Computed values

| Compound | Case | Functional | Remark | Quadrupole coupling eQVzz/h of ⁷⁵As [MHz] | Net spin on the atom (in its Voronoi cell) [electrons] |
|---|---|---|---|---|---|
| ZB GaAs | Os substitutional on Ga, charge 0, spin 1/2, about C3v symmetry, nucleus: As with 1 Os at 2.40 Å and 3 Ga at 2.46 Å, 2.4 Å from the atom with the most spin | r²SCAN on HSE06 geometries | sensitive to the k-mesh | -56.8 | 0.086 |